Computed values

## Nb4TaMo3 (space group P4/mmm, No. 123)
PBEsol results
second-order elastic constant C33: 367.4 GPa
second-order elastic constant C44: 62.13 GPa
Voigt-Reuss-Hill Poisson ratio ν_VRH: 0.344
aggregate compressional wave velocity V_P: 5.563 km s⁻¹
transverse sound velocity v_t of the polycrystalline aggregate: 2.713 km s⁻¹
Θ_D (elastic): 355.8 K

## Ag2Au3Sn (space group P1)
r2SCAN results
avg. distance from Ag to its 12 NNs: 2.959 Å

## Cr3PtN (space group Pm-3m, No. 221)
MACE-MPA-0 (machine-learned potential) results
remark: not the ground state
volume per atom: 11.2 Å^3/atom

## RhCu7 (space group Fm-3m)
PBEsol results
average DOS within approximately ±0.2 eV of the Fermi level: 0.474 states/eV per atom
Hill shear modulus: 58.84 GPa
polycrystalline Young's modulus (Hill): 159.4 GPa
second-order elastic constant C11: 221.9 GPa
second-order elastic constant C12: 162.2 GPa
second-order elastic constant C44: 92.49 GPa

## InAlSb2 (space group Pmm2)
optB88-vdW results
computed E_g: 0.44 eV

## Sr2TiRuO6 (space group I4/m, No. 87), at a pressure of 20 GPa
r2SCAN results
minimum optical phonon frequency ω_min at the Γ point (imaginary modes negative): 64.91 cm^-1

## Sc2InAl2N5 (space group R-3m), -2.4% biaxial strain in the (0001) plane
PBEsol results
volume per atom: 9.9 Å^3/atom

## RhPd (space group P-6m2, No. 187)
PBEsol results
ρ: 12.35 g/cm^3
mean distance to the closest neighbouring atom: 2.710 Å
a: 2.710 Å
unit-cell edge length c: 4.427 Å
average distance from the Rh site to its 12 nearest neighbors: 2.710 Å

## Na2SrGeCl6 (space group R3, No. 146)
MACE-MPA-0 (machine-learned potential) results
minimum optical phonon frequency ω_min at the Γ point (imaginary modes negative): 70.33 cm^-1

## HgAl2SeTe3 (space group P1, No. 1)
vdW-DF-cx results
E_form: -0.46 eV atom⁻¹

## CsCaP (space group P-62m, No. 189)
HSE06 results
computed smallest valence-to-conduction band gap at the same k-point: 0.321 eV

## rubidium azide (space group R-3m, No. 166)
SCAN0 results
volume per atom: 23.0 Å^3/atom

## Ta3W2N5 (space group P-6m2, No. 187), lattice fixed to that of Ta3Nb2N5
PBEsol results
remark: doubtful
phonon-induced electrical resistivity parallel to the basal plane at 300 K: 120.9 micro-ohm cm
phonon-induced electrical resistivity in the c direction at 300 K: 114.3 micro-ohm cm
e-ph coupling constant: 2.456
electron MFP at 300 K: 2.170 nm

## CsRbSb2F8 (space group C2)
SevenNet-l3i5+D3(BJ) (machine-learned potential) results
remark: doubtful: it relaxed to a cell whose proportions differ from the given one's by over 8%
Hill shear modulus: 6.70 GPa
polycrystalline Young's modulus (Hill): 17.32 GPa
Voigt-Reuss-Hill Poisson ratio ν_VRH: 0.293
aggregate compressional wave velocity V_P: 2.304 km s⁻¹
transverse sound velocity v_t of the polycrystalline aggregate: 1.247 km s⁻¹
Θ_D (elastic): 153.3 K

## Sr4N2HI (space group R-3m, No. 166), lattice fixed to that of Ba4N2HI
HSE06 results
computed E_g: 2.40 eV

## BaLaCuSe3 (space group Cmcm)
r2SCAN+D3(BJ) results
E_form: -1.88 eV atom⁻¹

## ZrZnNi4 (space group F-43m, No. 216), at a pressure of 2.5 GPa
HSE06 results
volume per atom: 12.5 Å^3/atom

## CeOsSi3 (space group I4mm, No. 107)
optB86b-vdW results
volume per atom: 17.6 Å^3/atom

## indium monophosphide (space group P42/mnm, No. 136)
HSE06 results
computed smallest valence-to-conduction band gap at the same k-point: 1.527 eV
expt.: InP (F-43m): band gap 1.35 eV (300 K)

## Mg4RhAg (space group P4/mmm)
r2SCAN results
E_form: -0.29 eV atom⁻¹

## Li7AgO4 (space group P-43m)
MS-PBEl results
E_form: -1.48 eV atom⁻¹

## Al3PAsSb (space group Cm, No. 8), at a pressure of 1 GPa
DD-RSH-CAM results
computed smallest valence-to-conduction band gap at the same k-point: 1.458 eV

## ZrReSn2S8 (space group C2/m, No. 12)
GAM results
volume per atom: 24.1 Å^3/atom

## ordered Ba0.5Ca0.5Se (space group P63/mmc, No. 194)
HSE06 results
volume per atom: 30.8 Å^3/atom